With DFT (r2SCAN), we obtain for a P atom occupying an O lattice site (PO) in alpha-alumina in No. 167 (net spin 0 μB at charge +7 and 1 μB at charge +6) (remark: it has rearranged away from the named sites; one charge is never the lowest (negative U); the same atoms are lower as another defect; an unsure charge correction; such values missed their lab check) a FWHM at 0 K of the luminescence from electron capture by a centre of charge +7 of 0.70 eV.

Calculations on Pt on a lattice site (PtSi) in diamond cubic silicon (net spin 0 μB at charge 0 and 1 μB at charge -1) with HISS (remark: the spin is unsure; such values missed their lab check) yield a FWHM at 0 K of the luminescence from electron capture by a centre of charge 0 of 0.12 eV.

With DD-r²SCAN, we obtain for B at an interstitial site (B(i)) in 4H-silicon carbide in No. 186 (net spin 0 μB at charge +3 and 1 μB at charge +2, in a metastable form at charge +3) (remark: such values missed their lab check) a FWHM at 0 K of the luminescence from electron capture by a centre of charge +3 of 0.45 eV.

With hybrid DFT (HSE06), we obtain for the Si–vacancy complex (SiN–VN) in beta-silicon nitride (on the N site with 3 Si neighbours at a mean 1.73 Å and the N site with 3 Si neighbours at a mean 1.74 Å, net spin 0 μB at charge 0 and 1 μB at charge -1, in a metastable form at charge -1) (remark: one charge is never the lowest (negative U); such values missed their lab check) a FWHM at 0 K of the luminescence from electron capture by a centre of charge 0 of 0.51 eV and an emission FWHM at 0 K for hole capture in charge state -1 of 0.52 eV.

With DFT (r2SCAN), we obtain for a Hf self-interstitial (Hf(i)) in monoclinic hafnium oxide in No. 14 (net spin 1 μB at charge +1 and 0 μB at charge 0, in a metastable form at charge +1) (remark: the host also self-traps holes; such values missed their lab check) an emission FWHM at 0 K for hole capture in charge state 0 of 0.42 eV.

Calculations on the vacancy–H complex (V(Ga)–H(i)) in hexagonal gallium nitride (net spin 1 μB at charge +1 and 2 μB at charge 0) with DFT (r2SCAN) (remark: the spin is unsure; may be a broken-symmetry spin state; such values missed their lab check) yield a FWHM at 0 K of the luminescence from electron capture by a centre of charge +1 of 0.33 eV.

With DD-r²SCAN, we obtain for a W atom occupying a Zr lattice site (WZr) in monoclinic zirconia (net spin 1 μB at charge +1 and 2 μB at charge 0) (remark: the host also self-traps holes; such values missed their lab check) an emission FWHM at 0 K for hole capture in charge state 0 of 0.55 eV.

Calculations on the vacancy–vacancy complex (VO–VO) in monoclinic gallium oxide (on the O site with 3 Ga neighbours at a mean 1.91 Å and the O site with 3 Ga neighbours at a mean 1.87 Å, net spin 1 μB at charge +1 and 0 μB at charge 0, in a metastable form at charge 0) with DD-r²SCAN (remark: one charge is never the lowest (negative U); one vibration describes it poorly; the host also self-traps holes; such values missed their lab check) yield an emission FWHM at 0 K for hole capture in charge state 0 of 0.45 eV.

Calculations on vanadium (V, which isn't a vacancy) on In's site in bixbyite In2O3 in Ia-3 (on the In site with 6 O neighbours at a mean 2.19 Å, net spin 0 μB at charge +2 and 1 μB at charge +1) with DD-r²SCAN (remark: the host also self-traps holes; such values missed their lab check) yield an emission FWHM at 0 K for hole capture in charge state +1 of 0.45 eV.

Calculations on an Al atom occupying a Si lattice site (AlSi) in sinoite (disilicon dinitride oxide) (net spin 1 μB at charge 0 and 0 μB at charge -1) with HISS (remark: such values missed their lab check) yield a FWHM at 0 K of the luminescence from electron capture by a centre of charge 0 of 0.74 eV.